Compound  Symmetry  Method  Remark  Result
MgCd3S4  R3m  PET-MAD-S 1.6 (machine-learned potential)  -  isotropic average of the lattice thermal conductivity tensor at 300 K 8.462 W/(m·K); lattice contribution to the thermal conductivity normal to the c axis at 300 K 9.886 W/(m·K); directionally averaged lattice thermal conductivity at 300 K without isotope scattering 8.747 W/(m·K)
Hf2ZrPbO8  I-4  r²SCAN  doubtful: the cell and its end members may not have kept one structure  ΔE_mix vs. I-42m Zr3PbO8 and I-42m Hf3PbO8 -0.446 meV atom⁻¹